We ran r²SCAN+rVV10 on polar orthorhombic Hf0.5Zr0.5O2 (space group 29) with cation-site Ca at 6.25% and compensating O vacancies on 3.12% of the O sublattice (film orientation (111), -2% biaxial strain, Hf15Zr15Ca2O62 simulation cell, one quasi-random structure) and found that its mean Born effective charge of Ca is 2.56 e, its mean Born effective charge of Hf is 5.18 e, its mean Born effective charge of Zr is 5.27 e and its mean Born effective charge of O is -2.61 e. We ran r²SCAN+rVV10 on polar orthorhombic ZrO2 (space group 29) with cation-site Ca at 3.12% and compensating O vacancies on 1.56% of the O sublattice (film orientation (111), -3% biaxial strain, Zr31CaO63 simulation cell, one quasi-random structure) and found that its mean Born effective charge of Ca is 2.58 e, its mean Born effective charge of Zr is 5.35 e and its mean Born effective charge of O is -2.67 e. We ran r²SCAN+rVV10 on polar orthorhombic HfO2 (space group 29) with cation-site Ca at 3.12% and compensating O vacancies on 1.56% of the O sublattice (film orientation (001), -1% biaxial strain, Hf31CaO63 simulation cell, one quasi-random structure) and found that its mean Born effective charge of Ca is 2.56 e, its mean Born effective charge of Hf is 5.17 e and its mean Born effective charge of O is -2.59 e.